First-principles data

formula, symmetry, case, theory, remark, isotropic ⁷³Ge hyperfine constant [MHz], anisotropic ⁷³Ge hyperfine coupling constant b (A∥ = a + 2b) [MHz]
zinc-blende Si0.5Ge0.5, "F-43m, no. 216", "Si self-interstitial (Si_i), an ordered alloy, charge +1, spin 1/2, about C1 symmetry, nucleus: Ge with 5 Si at 2.39 to 2.76 Å and 2 Ge at 2.49 to 2.77 Å, part of the defect, 2.39 Å from the atom with the most spin", HSE06 hybrid DFT, "this charge is never the stable one; sensitive to the k-mesh; rough, as it's sensitive to the k-mesh; the isotropic part lacks core polarization", 4.73, -6.20